GGA-PBEsol predicts that CsCl-type YZn has a lattice constant a of 3.520 Å, a density of 5.875 g/cm³, a mean distance to the nearest neighbour of 3.048 Å, a shortest distance from Zn to its first shell of neighbours of 3.048 Å and a longest distance from Zn to its first shell of neighbours of 3.048 Å. Measurements on it find a = 3.558 Å (β' (ordered beta-brass type), single crystal, 4.2 K, X-ray diffraction).